Computed values

Compound; Case; Functional; Density of states within about 0.2 eV of the Fermi level [states/eV per atom]
CaPd2As2; (100) film, about 9 Å thick (on the ordered crystal's own axes), with Sb for the outermost As; WC; 0.503